First-principles data

When substitutional Fe on the Ga site in β-Ga2O3 (lowest-energy configuration for each charge state) is calculated with DFT-HSE06 (remark: the supercell may bias an open shell's anisotropy; not checked against measurements), the hydrostatic strain-induced shift in formation energy for charge state q = -1 at ΔV/V = -1.5%, with EF at the valence band maximum is 88 meV, the hydrostatic strain-induced shift in formation energy for charge state q = -1 at ΔV/V = +1.5%, with EF at the valence band maximum is -89 meV, the E_form(ε_biax = -2%) − E_form(ε_biax = 0), (001) plane, q = -1, EF = EV is 172 meV, the E_form(ε_biax = +2%) − E_form(ε_biax = 0), (001) plane, q = -1, EF = EV is -304 meV, the ΔEf (q = -1, EF = E_VBM) at -1% strain under uniaxial stress along [100] is 14 meV and the ΔEf (q = -1, EF = E_VBM) at +1% strain under uniaxial stress along [100] is -17 meV.
We ran DFT-HSE06 on Ga on N's site in wurtzite GaN in P63mc (in its lowest form at each charge) (remark: not checked against measurements) and found that its hydrostatic strain-induced shift in formation energy for charge state q = +1 at ΔV/V = -1.5%, with EF at the valence band maximum is 338 meV, its hydrostatic strain-induced shift in formation energy for charge state q = +1 at ΔV/V = +1.5%, with EF at the valence band maximum is -332 meV, its E_form(ε_biax = -2%) − E_form(ε_biax = 0), (001) plane, q = +1, EF = EV is 713 meV, its E_form(ε_biax = +2%) − E_form(ε_biax = 0), (001) plane, q = +1, EF = EV is -583 meV, its change in defect formation energy at -1% strain under uniaxial stress along [100] for charge state +1, most favorable orientation, Fermi level at the VBM is 156 meV and its change in defect formation energy at +1% strain under uniaxial stress along [100] for charge state +1, most favorable orientation, Fermi level at the VBM is -89 meV.
We ran DFT-PBEsol on Sc on Cu's site in theta-CuAl2 in I4/mcm (remark: not checked against measurements) and found that its formation energy relative to the unstrained crystal at -1.5% hydrostatic volume strain is 177 meV, its formation energy relative to the unstrained crystal at +1.5% hydrostatic volume strain is -172 meV, its formation energy shift under -2% in-plane biaxial strain on (001) is 86 meV, its formation energy shift under +2% in-plane biaxial strain on (001) is -87 meV, its ΔEf at -1% strain under uniaxial stress along [100] is 9 meV and its ΔEf at +1% strain under uniaxial stress along [100] is -11 meV.
When Sc on Si's site in α-quartz SiO2 in P3221 (in its lowest form at each charge) is calculated with DFT-HSE06 (remark: the supercell may bias an open shell's anisotropy; not checked against measurements), the formation energy relative to the unstrained crystal at -1.5% hydrostatic volume strain, defect charge 0 is 70 meV, the formation energy relative to the unstrained crystal at +1.5% hydrostatic volume strain, defect charge 0 is -67 meV, the strain-induced shift in formation energy under -2% in-plane biaxial strain on (001), charge state q = 0 is 188 meV, the strain-induced shift in formation energy under +2% in-plane biaxial strain on (001), charge state q = 0 is -188 meV, the formation energy at -1% strain under [100] uniaxial stress relative to the unstrained crystal, charge state 0, energetically most favourable orientation is -6 meV and the formation energy at +1% strain under [100] uniaxial stress relative to the unstrained crystal, charge state 0, energetically most favourable orientation is -73 meV.
We ran DFT-HSE06 on C on Si's site next to interstitial Cl in diamond cubic Si in Fd-3m (in its lowest form at each charge) and found that its hydrostatic strain-induced shift in formation energy for charge state q = +1 at ΔV/V = -1.5%, with EF at the valence band maximum is -44 meV, its hydrostatic strain-induced shift in formation energy for charge state q = +1 at ΔV/V = +1.5%, with EF at the valence band maximum is 39 meV, its E_f(ε) − E_f(0) for charge state q = +1 with EF at the VBM, biaxial strain ε = -2% in the (001) plane, most favorable orientation is -15 meV, its E_f(ε) − E_f(0) for charge state q = +1 with EF at the VBM, biaxial strain ε = +2% in the (001) plane, most favorable orientation is 192 meV, its change in defect formation energy at -1% strain under uniaxial stress along [110] for charge state +1, most favorable orientation, Fermi level at the VBM is -28 meV and its change in defect formation energy at +1% strain under uniaxial stress along [110] for charge state +1, most favorable orientation, Fermi level at the VBM is -32 meV.
We ran DFT-HSE06 on Rh on Si's site in zinc-blende SiGe in F-43m (an ordered alloy, in its lowest form at each charge) (remark: the same atoms are lower as another defect; the spin is unsure; not checked against measurements) and found that its hydrostatic strain-induced shift in formation energy for charge state q = -1 at ΔV/V = -1.5%, with EF at the valence band maximum is -23 meV, its hydrostatic strain-induced shift in formation energy for charge state q = -1 at ΔV/V = +1.5%, with EF at the valence band maximum is 20 meV, its E_f(ε) − E_f(0) for charge state q = -1 with EF at the VBM, biaxial strain ε = -2% in the (001) plane, most favorable orientation is -372 meV, its E_f(ε) − E_f(0) for charge state q = -1 with EF at the VBM, biaxial strain ε = +2% in the (001) plane, most favorable orientation is -308 meV, its change in defect formation energy at -1% strain under uniaxial stress along [110] for charge state -1, most favorable orientation, Fermi level at the VBM is -135 meV and its change in defect formation energy at +1% strain under uniaxial stress along [110] for charge state -1, most favorable orientation, Fermi level at the VBM is -162 meV.
When a B–vacancy defect pair (B_Si–V_O) in tetragonal HfSiO4 in I41/amd (lowest-energy configuration for each charge state) is calculated with DFT-HSE06 (remark: the supercell may bias an open shell's anisotropy; not checked against measurements), the formation energy relative to the unstrained crystal at -1.5% hydrostatic volume strain, defect charge 0 is -118 meV, the formation energy relative to the unstrained crystal at +1.5% hydrostatic volume strain, defect charge 0 is 101 meV, the strain-induced shift in formation energy under -2% in-plane biaxial strain on (001), charge state q = 0 is -186 meV, the strain-induced shift in formation energy under +2% in-plane biaxial strain on (001), charge state q = 0 is 76 meV, the formation energy at -1% strain under [100] uniaxial stress relative to the unstrained crystal, charge state 0, energetically most favourable orientation is -48 meV and the formation energy at +1% strain under [100] uniaxial stress relative to the unstrained crystal, charge state 0, energetically most favourable orientation is 7 meV.
When substitutional Ag on the Hf site in m-HfO2 (lowest-energy configuration for each charge state) is calculated with DFT-HSE06 (remark: the supercell may bias an open shell's anisotropy; not checked against measurements), the hydrostatic strain-induced shift in formation energy for charge state q = -2 at ΔV/V = -1.5%, with EF at the valence band maximum is 146 meV, the hydrostatic strain-induced shift in formation energy for charge state q = -2 at ΔV/V = +1.5%, with EF at the valence band maximum is -137 meV, the E_form(ε_biax = -2%) − E_form(ε_biax = 0), (001) plane, q = -2, EF = EV is 525 meV, the E_form(ε_biax = +2%) − E_form(ε_biax = 0), (001) plane, q = -2, EF = EV is -444 meV, the ΔEf (q = -2, EF = E_VBM) at -1% strain under uniaxial stress along [100] is 93 meV and the ΔEf (q = -2, EF = E_VBM) at +1% strain under uniaxial stress along [100] is -102 meV.
When Tc on Si's site in 4H-SiC in P63mc (in its lowest form at each charge) is calculated with DFT-HSE06 (remark: not checked against measurements), the formation energy relative to the unstrained crystal at -1.5% hydrostatic volume strain, defect charge 0 is 134 meV, the formation energy relative to the unstrained crystal at +1.5% hydrostatic volume strain, defect charge 0 is -130 meV, the strain-induced shift in formation energy under -2% in-plane biaxial strain on (001), charge state q = 0 is 367 meV, the strain-induced shift in formation energy under +2% in-plane biaxial strain on (001), charge state q = 0 is -366 meV, the formation energy at -1% strain under [100] uniaxial stress relative to the unstrained crystal, charge state 0, energetically most favourable orientation is 56 meV and the formation energy at +1% strain under [100] uniaxial stress relative to the unstrained crystal, charge state 0, energetically most favourable orientation is -83 meV.
We ran DFT-HSE06 on Cr on Mg's site in MgO in Fm-3m (in its lowest form at each charge) (remark: the supercell may bias an open shell's anisotropy; not checked against measurements) and found that its hydrostatic strain-induced shift in formation energy for charge state q = +1 at ΔV/V = -1.5%, with EF at the valence band maximum is -14 meV, its hydrostatic strain-induced shift in formation energy for charge state q = +1 at ΔV/V = +1.5%, with EF at the valence band maximum is 15 meV, its E_f(ε) − E_f(0) for charge state q = +1 with EF at the VBM, biaxial strain ε = -2% in the (001) plane, most favorable orientation is 25 meV, its E_f(ε) − E_f(0) for charge state q = +1 with EF at the VBM, biaxial strain ε = +2% in the (001) plane, most favorable orientation is 55 meV, its change in defect formation energy at -1% strain under uniaxial stress along [110] for charge state +1, most favorable orientation, Fermi level at the VBM is 26 meV and its change in defect formation energy at +1% strain under uniaxial stress along [110] for charge state +1, most favorable orientation, Fermi level at the VBM is 52 meV.
When W on Ga's site in zinc-blende GaP in F-43m (in its lowest form at each charge) is calculated with DFT-HSE06 (remark: not checked against measurements), the hydrostatic strain-induced shift in formation energy for charge state q = -1 at ΔV/V = -1.5%, with EF at the valence band maximum is 10 meV, the hydrostatic strain-induced shift in formation energy for charge state q = -1 at ΔV/V = +1.5%, with EF at the valence band maximum is -10 meV, the E_f(ε) − E_f(0) for charge state q = -1 with EF at the VBM, biaxial strain ε = -2% in the (001) plane, most favorable orientation is -73 meV, the E_f(ε) − E_f(0) for charge state q = -1 with EF at the VBM, biaxial strain ε = +2% in the (001) plane, most favorable orientation is -158 meV, the change in defect formation energy at -1% strain under uniaxial stress along [110] for charge state -1, most favorable orientation, Fermi level at the VBM is -58 meV and the change in defect formation energy at +1% strain under uniaxial stress along [110] for charge state -1, most favorable orientation, Fermi level at the VBM is -39 meV.
We ran DFT-HSE06 on a Hf–O defect pair (Hf_Al–O_N) in wurtzite AlN in P63mc (lowest-energy configuration for each charge state) (remark: not checked against measurements) and found that its hydrostatic strain-induced shift in formation energy for charge state q = -1 at ΔV/V = -1.5%, with EF at the valence band maximum is 260 meV, its hydrostatic strain-induced shift in formation energy for charge state q = -1 at ΔV/V = +1.5%, with EF at the valence band maximum is -256 meV, its E_form(ε_biax = -2%) − E_form(ε_biax = 0), (001) plane, q = -1, EF = EV is 656 meV, its E_form(ε_biax = +2%) − E_form(ε_biax = 0), (001) plane, q = -1, EF = EV is -688 meV, its change in defect formation energy at -1% strain under uniaxial stress along [100] for charge state -1, most favorable orientation, Fermi level at the VBM is 114 meV and its change in defect formation energy at +1% strain under uniaxial stress along [100] for charge state -1, most favorable orientation, Fermi level at the VBM is -141 meV.